{"compound": "GeTe3", "space_group": "P4/mmm", "method": "LDA", "enthalpy of formation [eV per atom]": 0.04}
{"compound": "TiMoCo2", "space_group": "Cmmm", "method": "r²SCAN", "calculated density [g/cm³]": 8.550, "nearest-neighbor distance averaged over all atoms [Å]": 2.589, "lattice constant a [Å]": 5.348, "b-axis length [Å]": 7.024, "cell length c [Å]": 2.706, "average distance from the Ti site to its 12 nearest neighbors [Å]": 2.623}
{"compound": "MnFe2Ge3", "space_group": "Cmmm", "method": "PBEsol", "lowest q = 0 optical phonon frequency ν_opt (minus sign if imaginary) [cm^-1]": 135.5}
{"compound": "WVS2Se2", "space_group": "P3m1", "method": "HSE06+D3(BJ)", "highest spin moment of any atom [μ_B]": 1.065}
{"compound": "VWPd2", "space_group": "Cmmm", "method": "r²SCAN", "volume [Å³ per atom]": 14.5}
{"compound": "CaAlLaGa", "space_group": "F-43m", "system": "lattice parameters set to CaMgLaGa values", "method": "LAK", "mean density of states in a window of roughly ±0.2 eV centred on E_F [states/eV per atom]": 0.638, "Fermi-surface average of v_F [10⁵ m/s]": 5.572}
{"compound": "Hg2Pd3", "space_group": "C2/m", "method": "HSE06", "remark": "without LO-TO splitting", "top zone-centre optical mode [cm^-1]": 165}
{"compound": "MgBi2S6", "space_group": "C2/m", "method": "MACE-MPA-0 (machine-learned potential)", "volume [Å³ per atom]": 24.7}